Calculations on C24H16HgMn2N4S6Sb2 (space group P-1) with r²SCAN+rVV10 yield a 5p-projected electron count per Sb site in the occupied bands of 2.1, a band center ε_5p − E_VBM of occupied Sb states of -3.33 eV, a 3p-projected electron count per S site in the occupied bands of 4.8 and a band center ε_3p − E_VBM of occupied S states of -2.58 eV.
With r2SCAN, we obtain for YbYS3 (space group Cmcm) a 5d-projected electron count per Yb site in the occupied bands of 2.0, a 4f-projected electron count per Yb site in the occupied bands of 13.3, a band center ε_4f − E_VBM of occupied Yb states of -1.48 eV, a 4d-projected electron count per Y site in the occupied bands of 1.7, a 3p-projected electron count per S site in the occupied bands of 4.7 and a band center ε_3p − E_VBM of occupied S states of -2.02 eV.
Calculations on orthorhombic RhCu5Zn6 (space group Cmmm) with r2SCAN yield a 4d-projected electron count per Rh site in the occupied bands of 8.8, a Rh 4d-band center vs. E_F (occupied states) of -2.44 eV, a 3d-projected electron count per Cu site in the occupied bands of 9.8, a Cu 3d-band center vs. E_F (occupied states) of -3.37 eV, a 3d-projected electron count per Zn site in the occupied bands of 10 and a Zn 3d-band center vs. E_F (occupied states) of -7.70 eV.
Calculations on orthorhombic NbOF3 (space group Cmcm) with r²SCAN+rVV10 yield a 4d-projected electron count per Nb site in the occupied bands of 2.3, a band center ε_4d − E_VBM of occupied Nb states of -3.59 eV, a 2p-projected electron count per O site in the occupied bands of 4.7, a band center ε_2p − E_VBM of occupied O states of -1.88 eV, a 2p-projected electron count per F site in the occupied bands of 5.5 and a band center ε_2p − E_VBM of occupied F states of -2.40 eV.
With r2SCAN, we obtain for tetragonal MgHfPd6 (space group P4/mmm) a 5d-projected electron count per Hf site in the occupied bands of 2.7, a Hf 5d-band center vs. E_F (occupied states) of -3.06 eV, a 4d-projected electron count per Pd site in the occupied bands of 9.4 and a Pd 4d-band center vs. E_F (occupied states) of -2.71 eV.
With r2SCAN, we obtain for orthorhombic WIr2 (space group Cmcm) a 5d-projected electron count per W site in the occupied bands of 4.9, a W 5d-band center vs. E_F (occupied states) of -3.57 eV, a 5d-projected electron count per Ir site in the occupied bands of 7.8 and an Ir 5d-band center vs. E_F (occupied states) of -3.83 eV.
Calculations on Sc2ZrGa4 (space group Immm) with r2SCAN yield a 3d-projected electron count per Sc site in the occupied bands of 1.8, a Sc 3d-band center vs. E_F (occupied states) of -1.46 eV, a 4d-projected electron count per Zr site in the occupied bands of 3.0, a Zr 4d-band center vs. E_F (occupied states) of -1.71 eV, a 4s-projected electron count per Ga site in the occupied bands of 1.0 and a Ga 4s-band center vs. E_F (occupied states) of -7.02 eV.
With r2SCAN, we obtain for LaAu4 (space group I4/mmm) a 5d-projected electron count per La site in the occupied bands of 2.2, a La 5d-band center vs. E_F (occupied states) of -3.14 eV, a 4f-projected electron count per La site in the occupied bands of 0.2, a La 4f-band center vs. E_F (occupied states) of -2.77 eV, a 5d-projected electron count per Au site in the occupied bands of 9.7 and an Au 5d-band center vs. E_F (occupied states) of -4.39 eV.
Calculations on orthorhombic Li8Nd7Ge10 (space group Cmmm) with r2SCAN yield a 5d-projected electron count per Nd site in the occupied bands of 2.2, a Nd 5d-band center vs. E_F (occupied states) of -1.97 eV, a 4s-projected electron count per Ge site in the occupied bands of 1.4, a Ge 4s-band center vs. E_F (occupied states) of -8.11 eV, a 4p-projected electron count per Ge site in the occupied bands of 3.2 and a Ge 4p-band center vs. E_F (occupied states) of -1.96 eV.
With r2SCAN, we obtain for trigonal Tl3Sc(BO3)2 (space group P-3m1) a 6s-projected electron count per Tl site in the occupied bands of 1.7, a band center ε_6s − E_VBM of occupied Tl states of -3.51 eV, a 6p-projected electron count per Tl site in the occupied bands of 0.7, a band center ε_6p − E_VBM of occupied Tl states of -3.20 eV, a 3d-projected electron count per Sc site in the occupied bands of 1.2 and a band center ε_3d − E_VBM of occupied Sc states of -3.60 eV.
Calculations on orthorhombic Rb2CuBrCl3 (space group Aea2) with r²SCAN+U+rVV10 yield a 4p-projected electron count per Rb site in the occupied bands of 6.0, a band center ε_4p − E_VBM of occupied Rb states of -9.16 eV, a 3d-projected electron count per Cu site in the occupied bands of 9.4, a band center ε_3d − E_VBM of occupied Cu states of -3.42 eV, a 4p-projected electron count per Br site in the occupied bands of 5.6 and a band center ε_4p − E_VBM of occupied Br states of -1.25 eV.
Calculations on hexagonal La3IrIn3Sn2 (space group P-62m) with r2SCAN yield a 5d-projected electron count per La site in the occupied bands of 2.2, a La 5d-band center vs. E_F (occupied states) of -2.32 eV, a 4f-projected electron count per La site in the occupied bands of 0.2, a La 4f-band center vs. E_F (occupied states) of -1.85 eV, a 5d-projected electron count per Ir site in the occupied bands of 8.0 and an Ir 5d-band center vs. E_F (occupied states) of -2.60 eV.